formula	space group	method	volume [Å³ per atom]
ordered Hf0.5Ti0.5Si2	No. 22	DFT-PBEsol	14.8